First-principles data

Q: What does r2SCAN+rVV10 give for the reaction Y-O + NH3 → Y-NH2 + H-O of one molecule with one Y-O bond in amorphous phase of Y2O3 (at one 2.16 Å bond picked as typical, with the attacked Y bonded to 6 O, and the leaving O to 4 Y at angles of 87°, 100° and 105° to the bond, with the molecule beside it, before it reacts) (remark: a learned potential made the glass; other bonds change too)?
A: The Bader atomic charge Q of the attacked yttrium centre is 2.18 e, the leaving O Bader charge is -1.45 e, the partial charge (Bader) on the molecule's N is -1.46 e and the AIM charge on the hydrogen atom being transferred is 0.46 e.